DFT results

We ran r2SCAN+rVV10 on a supported Mn5 cluster on the bare (10-10) facet of ZnO in the wurtzite (B4) structure (lowest heaped or upright form) and found that its shortest intracluster Mn–Mn distance is 2.55 Å, its closest contact with a surface O atom is 1.93 Å, its cluster charge by Bader (QTAIM) partitioning is 1.75 e, its net Hirshfeld spin moment of the cluster is 4.2 Bohr magnetons and its adhesion energy of the cluster to the support, without cluster relaxation energy (positive = attractive) is 7.66 eV. We ran r2SCAN+rVV10 on Mn_2 on clean Si(100)-p(2×2) with buckled dimers (lowest flat-lying form) and found that its shortest intracluster Mn–Mn distance is 2.85 Å, its closest contact with a surface Si atom is 2.42 Å, its cluster charge by Bader (QTAIM) partitioning is 1.04 e, its net Hirshfeld spin moment of the cluster is 0.0 Bohr magnetons and its adhesion energy of the cluster to the support, without cluster relaxation energy (positive = attractive) is 5.74 eV. We ran DFT-PBEsol on cluster of 6 Mn atoms on Rh(111) (lowest flat-lying form) and found that its shortest intracluster Mn–Mn distance is 2.59 Å, its closest contact with a surface Rh atom is 2.44 Å, its cluster charge by Bader (QTAIM) partitioning is 2.42 e, its net Hirshfeld spin moment of the cluster is 0.1 Bohr magnetons and its adhesion energy of the cluster to the support, without cluster relaxation energy (positive = attractive) is 17.31 eV. We ran r2SCAN+rVV10 on a 3-atom Mn cluster on Ru(0001) covered by a full monolayer of H in fcc hollow sites (lowest flat-lying form) and found that its shortest intracluster Mn–Mn distance is 2.62 Å, its closest contact with a surface H atom is 1.96 Å, its cluster charge by Bader (QTAIM) partitioning is 1.75 e, its net Hirshfeld spin moment of the cluster is 4.2 Bohr magnetons and its adhesion energy of the cluster to the support, without cluster relaxation energy (positive = attractive) is 6.90 eV. When Mn 3-atom cluster supported on TiN(111) with a complete O layer occupying the next layer of N sites (lowest heaped or upright form) is calculated with r2SCAN+rVV10 (remark: an idealized termination), the shortest intracluster Mn–Mn distance is 2.64 Å, the closest contact with a surface O atom is 2.03 Å, the cluster charge by Bader (QTAIM) partitioning is 2.17 e, the net Hirshfeld spin moment of the cluster is 5.1 Bohr magnetons and the adhesion energy of the cluster to the support, without cluster relaxation energy (positive = attractive) is 5.54 eV. When a 5-atom Mn cluster on bare MgO(100) (lowest heaped or upright form) is calculated with r2SCAN+rVV10, the shortest intracluster Mn–Mn distance is 2.61 Å, the closest contact with a surface O atom is 2.05 Å, the cluster charge by Bader (QTAIM) partitioning is -0.06 e, the net Hirshfeld spin moment of the cluster is 14.2 Bohr magnetons and the adhesion energy of the cluster to the support, without cluster relaxation energy (positive = attractive) is 3.79 eV.